Computed values

r²SCAN run on La in place of Ti at the interface of C49-TiSi2(131) on Si(111), 1.3×10¹⁴ per cm² (remark: an idealized interface; this method failed its lab check) finished: impurity segregation energy at the interface with respect to the C49-TiSi2 bulk = -3.45 eV, change in n-type Schottky barrier height (doped − undoped) = -0.11 eV
r²SCAN run on Sb substituting for Ge at the PtGe2(100)/Ge(001) interface, 0.78×10¹⁴ cm⁻² (remark: the contact is strongly strained; the reference site may not be converged; an idealized interface; this method failed its lab check) finished: segregation energy relative to bulk germanium = -1.07 eV, segregation energy from bulk PtGe2 = -0.79 eV
r2SCAN+rVV10 with HSE06 band edges run on P41212 TeO2(101) with a P41212 Ti5Si4(001) overlayer (remark: this method failed a lab check: a barrier's change between two metals on one substrate) finished: n-type SBH = 1.53 eV, p-type SBH = 2.59 eV
r2SCAN+rVV10 run on R-3m NaTlO2(10-14) on top of Pnma Ca2Si(100) finished: separation work = 1.23 J/m^2, minimum distance across the interface d_min = 2.17 Å, interface dipole = 1.28 eV
HSE06 + SOC run on AlAs0.125Sb0.875/In0.1875Ga0.8125As0.125Sb0.875 on GaSb(001) finished: Ec(In0.1875Ga0.8125As0.125Sb0.875) - Ec(AlAs0.125Sb0.875) = -0.647 eV, Ev(AlAs0.125Sb0.875) - Ev(In0.1875Ga0.8125As0.125Sb0.875) = -0.488 eV, calculated band gap Eg of AlAs0.125Sb0.875 = 1.508 eV, calculated band gap Eg of In0.1875Ga0.8125As0.125Sb0.875 = 0.373 eV
r2SCAN+rVV10 run on Ta(110) on Si-terminated W5Si3(110) finished: interface spacing = 1.77 Å
r2SCAN+rVV10 with HSE06 band edges run on 4H SiC(10-10) with a P63/mmc Ti2GaN(0001) overlayer (remark: this method failed a lab check: a barrier's change between two metals on one substrate) finished: n-type SBH = 1.39 eV, p-type SBH = 1.75 eV
r²SCAN run on Si0.8Al0.2O0.76N0.76/4H-SiC interface (remark: a learned potential made the glass) finished: dielectric layer mass density = 2.576 g/cm^3, high-frequency dielectric constant of the insulator = 2.961
r2SCAN+rVV10 run on P4/mmm FeNi(100) on top of R-3m Y2C(0001) finished: separation work = 3.35 J/m^2, minimum distance across the interface d_min = 2.57 Å, contact potential difference = 0.41 eV
r²SCAN run on HfTiO4/Si interface (remark: a learned potential made the glass; this method failed its lab check) finished: dielectric layer mass density = 6.182 g/cm^3, high-frequency dielectric constant of the insulator = 4.397
r2SCAN+rVV10 run on P21/c As2Se3(010) on top of Pca21 HfO2(110) finished: separation work = 0.51 J/m^2, minimum distance across the interface d_min = 2.57 Å, interface dipole = -0.19 eV
r²SCAN run on amorphous Zr0.6La0.4O1.8 on Si3Ge (remark: a learned potential made the glass; this method failed its lab check) finished: dielectric layer mass density = 5.689 g/cm^3, high-frequency dielectric constant of the insulator = 4.387
r²SCAN run on Br in Cu at 750 K finished: grain boundary segregation free energy = -1.093 eV, minimum segregation energy = -1.353 eV, solute misfit volume = 11.779 Å3
r2SCAN+rVV10 run on I4/mmm In(001) on top of 4H SiC(11-20) finished: minimum distance across the interface d_min = 2.24 Å, interface dipole = -0.91 eV
r2SCAN+rVV10 with HSE06 band edges run on P21/m MoTe2(001) on I4/mmm Sr4P2O(001) (remark: this method failed a lab check: a barrier's change between two metals on one substrate) finished: n-type SBH = 1.55 eV, p-type SBH = 0.36 eV
r2SCAN with hybrid band edges run on Sc0.6La0.4O1.5/Si interface (remark: a learned potential made the glass; this method failed its lab check) finished: conduction band offset (CBO, Sc0.6La0.4O1.5 relative to Si) = 1.966 eV, valence band offset (VBO, barrier for holes) = 2.535 eV
r²SCAN run on TaO2.14N0.24/ML WSe2 interface (remark: a learned potential made the glass; this method failed its lab check) finished: dielectric layer mass density = 7.272 g/cm^3, high-frequency dielectric constant of the insulator = 4.329
r2SCAN+rVV10 run on P-6m2 WC(10-10) on top of Pbam PbZrO3(001) finished: minimum distance across the interface d_min = 2.22 Å, interface dipole = 1.55 eV
r2SCAN+rVV10 with HSE06 band edges run on P42/nmc ZrO2(101) on P42/nmc HfO2(101) finished: Ev(ZrO2) - Ev(HfO2) = -0.09 eV, Ec(ZrO2) - Ec(HfO2) = -0.70 eV
r²SCAN run on Y3Si5/InGaAs2(001) finished: γ_int = 0.00 J/m^2
r2SCAN+rVV10 with HSE06 band edges run on P4/nmm HfSiS(001) on P-421m BaS3(001) (remark: this method failed a lab check: a barrier's change between two metals on one substrate) finished: n-type SBH = 0.56 eV, p-type SBH = 1.89 eV
r²SCAN run on VAu2/AlN(000-1) finished: γ_int = 1.51 J/m^2
r2SCAN with HSE06 band edges run on largely disordered La deposited on Al2O3, with 7 O/nm² at the interface (remark: a learned potential made the glass; doubtful) finished: p-type SBH = 5.328 eV
r2SCAN+rVV10 run on Ni(001) on HfSiO4(100) finished: interface spacing = 1.65 Å